Computed values

Stillinger-Weber (force field) run on orthorhombic ordered Cd₀.₈Hg₀.₂S₀.₂Te₀.₈ in Imm2, orthorhombic finished: volume = 31.9 Å³ per atom
optB88-vdW run on orthorhombic Bi2Se3 in Pnma, sheet, 1 layer finished: CBM depth below vacuum = 4.50 eV
SevenNet-l3i5 (machine-learned potential) run on monoclinic ordered In₀.₈Al₀.₂Sb in Cm, monoclinic finished: formation energy = -0.13 eV/atom
HSE06+D3(BJ) run on pyrargyrite (silver thioantimonite) in R3c, rhombohedral finished: theoretical widest band gap in the vicinity of the Fermi level = 1.753 eV, theoretical gap between the highest occupied and lowest unoccupied levels = 1.753 eV [experimental value: band gap 1.77 eV (single crystal, thermal gap from intrinsic conductivity, conductivity vs temperature)]
PBE+D3(BJ) run on periclase (magnesium oxide), (110) surface, 10.4 Å thick film finished: IP = 4.76 eV [experimental value: MgO (Fm-3m): ionisation energy 9.1 eV (UPS)]
DFT-PBE run on tetragonal In5 Sb3 in I4/mmm, tetragonal finished: bulk modulus B = 41 GPa
MEAM (force field) run on hcp Cu in P63/mmc, (0001) surface, 4.1 Å film finished: surface energy σ = 1.13 J m-2 [experimental value: Cu (fcc, Fm-3m): mean surface energy 1.7 J/m²]
TPSS run on orthorhombic O8 Pb1 Sn3 in Cmmm, orthorhombic (remark: doubtful: it includes the strain energy of another functional's geometry) finished: formation energy = -1.57 eV/atom